[r2SCAN] Hf4C3N, (110) film, about 11 Å thick ({100} on the underlying cubic axes), with Si for the outermost C: work function = 4.44 eV